Simulation summary

rhombohedral LaAlO<sub>3</sub>, shear strain of +2.4% between the [1-100] and [11-20] directions
functional: HSE06+BSE
n(589 nm) with excitonic effects: 2.147
lab value: unstrained LaAlO3 (R-3c): refractive index = 2 (single crystal, at 611 nm)

orthorhombic Ta<sub>6</sub>MoW<sub>4</sub>Ru in Imm2
functional: MACE-MPA-0 (machine-learned potential)
formation energy per atom: -0.2 eV/atom

monoclinic FeCo<sub>2</sub>S<sub>4</sub> in C2/m
functional: DFT-r2SCAN
remark: doubtful: it relaxed to a cell whose proportions differ from the given one's by over 8%; without LO-TO splitting
ω<sub>max</sub>(Γ): 392 cm^-1

tetragonal Pd<sub>5</sub>Sn<sub>2</sub> in P4/mmm
functional: DFT-PBEsol
lowest q = 0 optical phonon frequency ν<sub>opt</sub> (minus sign if imaginary): 93.89 cm^-1

cubic Ag<sub>3</sub>TlHfS<sub>4</sub> in P-43m
functional: DFT-PBEsol
formation energy per atom: -0.6 eV/atom

orthorhombic VGa<sub>2</sub> in Fddd
functional: rMS-RPBEl
near-Fermi-level density of states (DOS, window half-width ≈ 0.4 eV): 0.698 states/eV per atom

trigonal Ba<sub>3</sub>Au<sub>2</sub>Zn<sub>2</sub>P<sub>4</sub> in P-3m1, -1% biaxial strain parallel to (0001)
functional: DFT-HSE06
theoretical band-gap energy: 0.0 eV

orthorhombic Ca<sub>2</sub>AgAuAs<sub>2</sub> in Amm2
functional: PET-OMAD-S (machine-learned potential)
maximum phonon frequency at Γ (simulation cell): 223.7 cm^-1
energy difference ΔE with respect to the P-6m2 ordered configuration: 2.323 meV/atom

orthorhombic Rb<sub>2</sub>GeClBr<sub>3</sub> in Immm
functional: DFT-r2SCAN
onset energy of strong light absorption (abs. coeff. 10/μm): 1.885 eV
optical constant n at 589 nm: 2.151
optical constant n at 193 nm: 1.441
193 nm extinction coefficient: 0.565

rhombohedral Na<sub>3</sub>NO<sub>3</sub>Se in R3c, at the lattice parameters of Ag<sub>3</sub>NO<sub>3</sub>Se
functional: M06-2X
theoretical min. direct gap: 6.371 eV

trigonal ordered ZrSe<sub>1.2</sub>Te<sub>0.8</sub> in P-3m1
functional: HISS
theoretical band-gap energy: 0.0 eV

BaFePtP2 in F222, -1.5% uniaxial strain along [110]
functional: DFT-PBEsol
cell parameter a: 5.566 Å
lattice constant b: 5.479 Å
lattice parameter c: 12.37 Å
volumetric mass density: 7.929 g/cm^3
average nearest-neighbor distance: 2.513 Å
minimum first-shell coordination distance d<sub>min</sub> of Ba: 3.305 Å